Calculated properties

* Au2WS4 (I-42m): rVV10 calculated min. direct gap 1.203 eV
* AgInTe2 (I-42d): revTPSS calculated min. direct gap 0.301 eV [experiment: smallest direct gap 1.12 eV (300 K, absorption)]
* ordered AlAs0.2Sb0.8 (R3m), +3% strain along [1-100], no Poisson relaxation: DD-r2SCANH+SOC calculated min. direct gap 0.904 eV
* SiSSe (Ima2), at a pressure of 6 GPa: rVV10 calculated min. direct gap 1.934 eV
* Mg2GeO4 (magnesium orthogermanate) (I-42m): OFR2 calculated min. direct gap 3.854 eV [experiment: Mg2GeO4 (spinel, Fd-3m): optical gap 5.1 eV (film, spectroscopic ellipsometry)]
* MgSrNI (P-6m2): r²SCAN calculated min. direct gap 2.165 eV
* Y2GeS (I-42d): r²SCAN calculated min. direct gap 0.685 eV
* PtSnS4 (Imma): r²SCAN calculated min. direct gap 1.401 eV
* C3S2 (carbon subsulfide) (Cmce): r2SCANh calculated min. direct gap 2.892 eV
* FeSi2 (P42/mnm): PBE0 calculated min. direct gap 2.615 eV [experiment: FeSi2 (beta, Cmce): smallest direct gap 0.85 eV (optical)]
* Sc2InGaN4 (P3m1): evGW0@r2SCAN calculated min. direct gap 2.539 eV
* BiBa4AsO8 (Cmmm): HISS+SOC calculated min. direct gap 3.576 eV